| formula | symmetry | method | lowest optical phonon at the zone centre (negative if imaginary) [cm⁻¹] |
|---|---|---|---|
| MoN | P6_3/mmc | DFT (PBEsol) | 115.3 |
| Cd2SSe | P-4m2 | rev-vdW-DF2 | 43.13 |
| SnOsSe | Pmn2_1 | DFT (PBEsol) | 83.70 |
| Na2Tl2PBr | P4mm | PET-MAD-S 1.6 (machine-learned potential) | -61.64 |